Interstitial H (charge 0; with a neutral H atom or a hole on O) in amorphous In-Zn-O with In:Zn = 1:3 was studied in HSE06 on r2SCAN geometries (remark: not checked against measurements; a learned potential made the glass; such forms are almost never the stable ones; some sites aren't minima in HSE06; most sites ionize in HSE06), where its standard deviation of the whole ESR pattern from In, Ga and H hyperfine splittings (mean over 11 sites) equals 17.2 mT, its standard deviation of the whole ESR pattern from In, Ga and H hyperfine splittings (lowest of 11 sites) equals 11.1 mT, its standard deviation of the whole ESR pattern from In, Ga and H hyperfine splittings (highest of 11 sites) equals 23.1 mT and its scatter (1σ) of the standard deviation of the whole ESR pattern from In, Ga and H hyperfine splittings (over 11 sites) equals 3.3 mT.
An O vacancy (charge +1; the missing O was bonded to 1 In and 2 Ga; nearest metals Ga at 1.8 Å, In at 2.3 Å, Ga at 3.0 Å, Zn at 3.1 Å and Ga at 3.4 Å) in amorphous In-Ga-Zn oxide (In:Ga:Zn = 1:1:2) was studied in LAK on r2SCAN geometries (remark: not checked against measurements; a learned potential made the glass; it may ionize in a larger cell; this form is never the stable one in HSE06), where its standard deviation of the whole ESR pattern from In, Ga and H hyperfine splittings equals 115.9 mT, its standard deviation of the whole ESR pattern from In, Ga and H hyperfine splittings (without the nucleus that adds most) equals 57.7 mT and its participation ratio of the spin (as a share of a cell of about 160 atoms) equals 0.065.
Within LAK on r2SCAN geometries, an O vacancy (charge +1; the missing O was bonded to 4 Zn; nearest metals Zn at 1.9 Å, Zn at 1.9 Å, Zn at 2.7 Å, Zn at 2.7 Å and Zn at 3.4 Å) in a-InGaZnO (In:Ga:Zn = 1:1:4) (remark: not checked against measurements; a learned potential made the glass; it may ionize in a larger cell; this form is never the stable one in HSE06) is found to have a standard deviation of the whole ESR pattern from In, Ga and H hyperfine splittings of 10.4 mT, a standard deviation of the whole ESR pattern from In, Ga and H hyperfine splittings (without the nucleus that adds most) of 7.4 mT and a participation ratio of the spin (as a share of a cell of about 160 atoms) of 0.056.
Within r2SCAN, an O vacancy (charge +1; the missing O was bonded to 2 In, 1 Ga and 1 Zn; nearest metals In at 2.0 Å, Zn at 2.2 Å, Ga at 2.3 Å, In at 2.8 Å and Zn at 3.2 Å) in a-InGaZnO₄ (remark: not checked against measurements; a learned potential made the glass; it may ionize in a larger cell; this form is never the stable one in HSE06) is found to have a standard deviation of the whole ESR pattern from In, Ga and H hyperfine splittings of 311.6 mT, a standard deviation of the whole ESR pattern from In, Ga and H hyperfine splittings (without the nucleus that adds most) of 15.1 mT and a participation ratio of the spin (as a share of a cell of about 170 atoms) of 0.057.